Formula	Symmetry	Method	Remark	Highest Γ-point phonon frequency [cm^-1]
hafnium chloride (Hf3Cl10)	No. 12	r²SCAN+rVV10	without LO-TO splitting	360
LaBi2O4Br	No. 123	r2SCAN	without LO-TO splitting	511
thallium copper hafnium selenide (TlCuHfSe3)	No. 63	r2SCAN	without LO-TO splitting	213
Pb2Si5O12	No. 82	r2SCAN	without LO-TO splitting	1261
SrS4O13	No. 15	r²SCAN+rVV10	without LO-TO splitting	1403
TiS2 (titanium disulfide)	No. 164	r2SCAN	without LO-TO splitting	374
hexagonal perovskite BaLa4Ti4O15	-	r2SCAN	without LO-TO splitting	765
LiMgH3	R3c	r2SCAN	without LO-TO splitting	1433
Rb2HfF6 (rubidium hexafluorohafnate)	No. 164	HSE06	without LO-TO splitting	587
CsBrCl2 (cesium dichlorobromide)	No. 166	r²SCAN+rVV10	without LO-TO splitting	274
LiAlF4 (lithium tetrafluoroaluminate)	No. 65	r²SCAN+rVV10	without LO-TO splitting	704
rubidium vanadium molybdenum oxide (RbVMoO6)	No. 1	r2SCAN	without LO-TO splitting	962